DFT results

At the r2SCAN level, orthorhombic Sr₄CrN₄ in No. 62 shows a Cr 3d orbital occupancy per atom of 4.5, a normalized first moment of the occupied Cr 3d projected density of states about the VBM of -2.95 eV, a N 2p orbital occupancy per atom of 4.5 and a normalized first moment of the occupied N 2p projected density of states about the VBM of -2.29 eV.

At the r²SCAN+rVV10 level, trigonal Sr₅Bi₂Te₂S₆ in No. 164 shows an in-plane (ab) hole effective mass of 1.1 m₀.

At the r²SCAN+U+rVV10 level, trigonal AgMnSbCl₆ in No. 163 shows a volume of 25 Å³/atom.

According to r²SCAN+U+rVV10, tetragonal Ca₂NiO₃Br in No. 129 has a bulk resistivity times mean free path along the axis where the product is largest of 906 ×10⁻¹⁶ Ω m² and a degree of transport spin polarisation of 100 %.

According to r2SCAN, orthorhombic NaCaPt₂P₂ in No. 26 has a plasma energy of 2.71 eV, a square root of the mean-square Fermi velocity of 4.16 ×10⁵ m/s, a ρ_0 × λ of 28.9 ×10⁻¹⁶ Ω m², a smallest intraband plasma frequency of 2.35 eV, a maximum plasma energy ħω_p of 2.98 eV and a resistivity–mean free path product along the best axis of 23.9 ×10⁻¹⁶ Ω m².

At the r2SCAN level, Hf3InB in Pm-3m shows an interband contribution to ε_2 at 0.5 eV of 0.06, an interband contribution to ε_2 at 0.75 eV of 0.38, an interband contribution to ε_2 at 1 eV of 2.6, an interband contribution to ε_2 at 1.25 eV of 7.0, an interband contribution to ε_2 at 1.5 eV of 10 and an interband contribution to ε_2 at 2 eV of 18.

According to r²SCAN+rVV10, Ba2CuAs3 in Fmmm has a D_calc of 5.79 g/cm3.

According to r2SCAN, Mg2HfPt9 in P4/mmm has an average Bader charge of Mg of 1.66 e, an average Bader charge of Hf of 2.00 e and an average Bader charge of Pt of -0.59 e.

According to r2SCAN, monoclinic Au₄SnSb₂ in No. 15 has an Au 5d orbital occupancy per atom of 9.7, a gold 5d band centre (filled states only, Fermi level at zero) of -4.78 eV, a Sn 5s orbital occupancy per atom of 1.7, a tin 5s band centre (filled states only, Fermi level at zero) of -7.16 eV, a Sn 5p orbital occupancy per atom of 2.6 and a tin 5p band centre (filled states only, Fermi level at zero) of -4.02 eV.

At the r2SCAN level, Na2InAcF8 in P2/m shows a m_e* at 15° from the (100) plane normal of 0.62 m₀, an electron effective mass m_e* along the b direction of 0.67 m₀ and a m_e* at 15° from c of 0.70 m₀.

At the r2SCAN level, monoclinic NiRu₃As₄ in No. 6 shows an incompressibility of 176 GPa.

According to r²SCAN+U, trigonal Ba₃MnPu₂O₉ in No. 164 has an electron density-of-states effective mass of 24 m₀, an effective density of states in the conduction band at room temperature of 2.9e+21 cm⁻³, an E(next same-spin CB) − E(lowest CB) of 0.00 eV, a hole mass of 7.2 m₀, a DOS effective mass m*_DOS (holes) of 10 m₀ and an effective density of states at the valence band edge at room temperature of 8.3e+20 cm⁻³.

According to HSE06, monoclinic K₂CrNp₂S₆ in No. 12 has a calculated smallest direct gap of 1.46 eV.

At the r2SCAN level, CrMnB3 in Cmcm shows an average Bader charge of Cr of 1.13 e, an average Bader charge of Mn of 0.72 e and an average Bader charge of B of -0.61 e.

According to r²SCAN+rVV10 shifted to the HSE06 gap, rhombohedral Cs₃Rb₅H₈ in No. 166 has an optical absorption edge at 1 μm⁻¹ (direct transitions only) of 3.39 eV, a calculated optical absorption onset relative to E_g of 0.20 eV, an optical absorption edge at 10 μm⁻¹ (direct transitions only) of 3.98 eV, a direct-transition absorption coefficient α(589 nm) of 0.00 per μm and a photovoltaic efficiency limit of a 0.5 μm film from direct optical transitions of 1.6 %.

According to r²SCAN+U, tetragonal MnFeCrO₄ in No. 91 has an incompressibility of 180 GPa.

According to r2SCAN, tetragonal TiNiPt₆ in No. 123 has a Ti 3d orbital occupancy per atom of 2.8, a titanium 3d band centre (filled states only, Fermi level at zero) of -3.02 eV, a Ni 3d orbital occupancy per atom of 8.7, a nickel 3d band centre (filled states only, Fermi level at zero) of -2.12 eV, a Pt 5d orbital occupancy per atom of 8.9 and a platinum 5d band centre (filled states only, Fermi level at zero) of -3.71 eV.

According to r2SCAN, CdZnGa4S8 in P-4 has a Ga–S nearest-neighbor distance of 2.28 Å, a Zn–S nearest-neighbor distance of 2.37 Å and a Cd–S nearest-neighbor distance of 2.51 Å.

According to r2SCAN, monoclinic Ta₂Pd₃Pt₄ in No. 12 has a Ta 5d orbital occupancy per atom of 3.7, a tantalum 5d band centre (filled states only, Fermi level at zero) of -3.34 eV, a Pd 4d orbital occupancy per atom of 9.2, a palladium 4d band centre (filled states only, Fermi level at zero) of -3.29 eV, a Pt 5d orbital occupancy per atom of 8.9 and a platinum 5d band centre (filled states only, Fermi level at zero) of -3.67 eV.

According to r2SCAN, tetragonal NbRhPdCu in No. 119 has a 400–700 nm absorption cross section per volume of a sphere in water in the small-particle limit of 9.2 μm²/μm³ and a 700–1350 nm absorption cross section per volume of a sphere in water in the small-particle limit of 3.3 μm²/μm³.

At the r²SCAN shifted to the HSE06 gap level, monoclinic Bi₂GaAlO₆ in No. 14 shows an optical absorption edge at 1 μm⁻¹ (direct transitions only) of 4.01 eV, a calculated optical absorption onset relative to E_g of 0.28 eV, an optical absorption edge at 10 μm⁻¹ (direct transitions only) of 4.26 eV, a direct-transition absorption coefficient α(589 nm) of 0.00 per μm and a photovoltaic efficiency limit of a 0.5 μm film from direct optical transitions of 0.0 %.

At the r2SCAN level, monoclinic LaAg₂InF₈ in No. 10 shows a modulus of rigidity (G) of 20.1 GPa, a modulus of elasticity of 55.0 GPa, a Poisson's ratio ν of 0.37, a D_calc of 5.87 g/cm3, a K of 67.2 GPa and a universal anisotropy factor A_U of 3.2.

At the r2SCAN level, triclinic CaCuP₂O₇ in No. 2 shows a second-order elastic constant C11 of 148 GPa, a second-order elastic constant C12 of 44.3 GPa, a second-order elastic constant C13 of 61.4 GPa, a second-order elastic constant C22 of 183 GPa, a second-order elastic constant C23 of 17.6 GPa and a second-order elastic constant C33 of 75.9 GPa.

According to r²SCAN+rVV10, monoclinic RbRhNpS₃ in No. 11 has a magnetization M of 0.0 μ_B/atom.